DFT results

MgScNi [P4/mmm, tetragonal] | SevenNet-0 (machine-learned potential) (remark: doubtful: it relaxed to a cell whose proportions differ from the given one's by over 8%) | polycrystalline shear modulus in the Voigt-Reuss-Hill approximation: 23.66 GPa | VRH-averaged elastic modulus E: 63.82 GPa | C11: 97.83 GPa | C12: 46.72 GPa | C13: 62.80 GPa | C33: 93.50 GPa